compound  symmetry  method  result
Li6GeBr8  Fm-3m  DD-RSH-CAM with spin-orbit coupling  calculated band gap 4.9 eV
CdAlSbTe  Pmn21  DFT-r2SCAN  density 5.04 g/cm³; cohesive energy 2.78 eV/atom